Simulation summary

Task: estimate the PBE result for L12 AuPd3 [Pm-3m, no. 221].
Answer: enthalpy of mixing ΔH_mix with respect to pure Fm-3m gold and Fm-3m palladium -50.09 meV atom⁻¹

Q: What does PBEsol give for L10 AuPd [P4/mmm, no. 123]?
A: The enthalpy of mixing ΔH_mix with respect to pure Fm-3m gold and Fm-3m palladium is -51.31 meV atom⁻¹.